Simulation summary

rhombohedral Si3C (No. 166) by r2SCAN meta-GGA (remark: without LO-TO splitting) -> top zone-centre optical mode 767 cm⁻¹
Al4P2AsSb (Amm2), +0.75% biaxial strain in the (001) plane by HSE06 hybrid DFT -> calculated energy band gap 1.19 eV